Computed values

BaCu$_2$O$_2$ (I4$_1$/amd), Co replacing Cu, 1 out of 12 by vdW-DF => substitution energy 0.62 eV